## gaseous ZrCl3(NMe2), name: trichloro(dimethylamido)zirconium
ωB97M-V//ωB97X-D3(BJ) results
Zr(4d) character of the attached electron's orbital at the anion's equilibrium geometry: 74 %
Cl(3p) character of the attached electron's orbital at the anion's equilibrium geometry: 10 %
Zr(5s) character of the attached electron's orbital at the anion's equilibrium geometry: 8 %
proportion of the added electron's orbital lying outside the occupied shells of the free atoms at the optimized anion geometry: 6 %
excess-electron orbital RMS radius (optimised anion): 1.7 Å